Calculated properties

Calculations on a shorted capacitor of polar (Pca21) HfO2 (001) between W-ended WN(0001) electrodes (8 cation planes thick, NiAs-type WN strained to fit the film, abrupt single-domain model, polarization counted from cubic fluorite, at the interface that the polarization points toward) with r2SCAN+rVV10 (remark: not checked against measurements; the electrode is strained by up to 6.7%) yield an areal density of contacts between oxygen in the film and tungsten in the electrode of 7.6 per nm², a d_min(O_film–W_electrode) of 1.98 Å, a mean contact distance d(O_film–W_electrode) of 2.03 Å, an areal density of contacts between hafnium in the film and tungsten in the electrode of 29.3 per nm², a d_min(Hf_film–W_electrode) of 2.81 Å and a mean contact distance d(Hf_film–W_electrode) of 3.29 Å. With HISS, we obtain for an O dangling bond (backed by one Si) near the interface of SiO2 on Si0.75Ge0.25(001) strained to Si (5.3 Å into the amorphous SiO2 from interface 1, total charge 0, reaction: O-H + H′2 → O-H′ + HH′) (remark: one path at one site in one model; the reactants have a lower arrangement; the same calculation in HSE06 missed its lab check) an initial-state energy relative to the isolated neutral passivated site and gas-phase H2 of 0.13 eV. With rev-vdW-DF2, we obtain for the surface reaction CH3OH(ads) + Br(ads) → CH3O(ads) + HBr(ads) on Mo(321) (remark: not checked against measurements) a ΔE_rxn (species adsorbed separately) of 1.00 eV. With rev-vdW-DF2, we obtain for CH on Si-terminated tetragonal MoSi2(112) with 7.3 preadsorbed Si atoms/nm² (A = 1.24 nm²) (remark: the search may have missed a lower arrangement of the layer) a minimum bond length from adsorbed-species carbon to surface silicon of 1.84 Å and an adsorbate C–H bond length of 1.10 Å.